Calculated properties

Formula; Symmetry; Case; Functional; Remark; Result
Pt₃PdGeSi₃; #6; ε_biax = +1% in the (010) plane; GGA-PBEsol; -; "DOS within ~0.2 eV of EF 0.248 states/eV per atom; ΔE vs. the undeformed cell 1.883 meV/atom; avg. in-plane stress (+ = tension) 2.141 GPa"
Si4C3Ge; Amm2; +2.4% uniaxial strain along [010], other dimensions held; r²SCAN; -; "DOS within ~0.2 eV of EF 0.097 states/eV per atom; ΔE vs. the undeformed cell 6.701 meV/atom; longitudinal stress in uniaxial tension (+) or compression (−) 7.017 GPa"
AgSn; #59; -; LDA; -; "DOS within ~0.2 eV of EF 0.399 states/eV per atom; ⟨vF⟩ 9.149 10⁵ m/s"
Zr2Ni2In; P4/mbm; -; BLYP; -; DOS within ~0.2 eV of EF 0.675 states/eV per atom
PtNiGeSi; #6; -; GGA-PBE; -; DOS within ~0.2 eV of EF 0.289 states/eV per atom
MnAlPb; #129; -; GGA-PBE; -; "DOS within ~0.2 eV of EF 0.495 states/eV per atom; near-EF spin polarization 27.71 %; largest single-site spin moment (m_max) 2.550 μB"
Ta; Im-3m; -; GGA-PBEsol; -; "DOS within ~0.2 eV of EF 1.309 states/eV per atom; ⟨vF⟩ 6.095 10⁵ m/s"
FeNiB₂; #31; -; rev-vdW-DF2; doubtful; DOS within ~0.2 eV of EF 0.252 states/eV per atom
theta-TaN; -; -; GGA-PBEsol; -; DOS within ~0.2 eV of EF 0.036 states/eV per atom
Sn₃SiC₂; #156; -; rVV10; -; DOS within ~0.2 eV of EF 0.287 states/eV per atom
rock-salt TiN; #225; (111)-plane biaxial strain: +2.4%, cell clamped out of plane; GGA-PBE; -; "DOS within ~0.2 eV of EF 0.437 states/eV per atom; ⟨vF⟩ 6.809 10⁵ m/s; ΔE vs. the undeformed cell 21.98 meV/atom; avg. in-plane stress (+ = tension) 14.25 GPa"
OsFeSb₃As; #6; -1.5% axial strain in the [010] direction; GGA-PBE; doubtful; DOS within ~0.2 eV of EF 0.236 states/eV per atom
ZrRh₃; #221; lattice fixed to that of VRh₃; GGA-PBEsol; -; "DOS within ~0.2 eV of EF 0.716 states/eV per atom; ⟨vF⟩ 5.223 10⁵ m/s"
CoNi₃GeSi₃; #6; ε_biax = +2% in the (010) plane; GGA-PBEsol; -; "DOS within ~0.2 eV of EF 0.301 states/eV per atom; ΔE vs. the undeformed cell 2.443 meV/atom; avg. in-plane stress (+ = tension) 1.547 GPa"
GaAlNAs; P3m1; -0.8% biaxial strain in the (0001) plane; RPBE; -; DOS within ~0.2 eV of EF 0.141 states/eV per atom
Ag2Ni3Sn2; C2/m; +1.5% uniaxial strain along [010]; rSCAN; -; "DOS within ~0.2 eV of EF 0.581 states/eV per atom; ΔE vs. the undeformed cell 0.897 meV/atom; longitudinal stress in uniaxial tension (+) or compression (−) 1.108 GPa"
TiNbN₂; #123; ε_biax = -2.4% in the (001) plane; r2SCAN+rVV10; -; "DOS within ~0.2 eV of EF 0.419 states/eV per atom; ⟨vF⟩ 8.168 10⁵ m/s"
L12 Fe₃Pt; #221; -; GGA-PBE; -; "DOS within ~0.2 eV of EF 1.081 states/eV per atom; ⟨vF⟩ 3.132 10⁵ m/s; near-EF spin polarization -70.15 %; elastic modulus C11 183.0 GPa; elastic modulus C12 204.4 GPa; elastic modulus C44 36.61 GPa"
InBNAs; #156; lattice fixed to that of GaBNAs; rev-vdW-DF2; doubtful; "DOS within ~0.2 eV of EF 0.312 states/eV per atom; ⟨vF⟩ 8.113 10⁵ m/s"
AgZn₃; #187; ε_biax = +2.4% in the (0001) plane; PBE+D4; doubtful; "DOS within ~0.2 eV of EF 0.230 states/eV per atom; ⟨vF⟩ 11.39 10⁵ m/s; ΔE vs. the undeformed cell 7.683 meV/atom"
TiNb; #59; -; GGA-PBEsol; -; DOS within ~0.2 eV of EF 1.130 states/eV per atom
CaCuOTe; Pmmm; -; PW91; -; "DOS within ~0.2 eV of EF 0.414 states/eV per atom; ⟨vF⟩ 4.080 10⁵ m/s"
La₂SbO₂; #139; -; r2SCAN+rVV10; -; DOS within ~0.2 eV of EF 0.167 states/eV per atom
Ti₃Pb; #194; -; GGA-PBEsol; -; DOS within ~0.2 eV of EF 1.117 states/eV per atom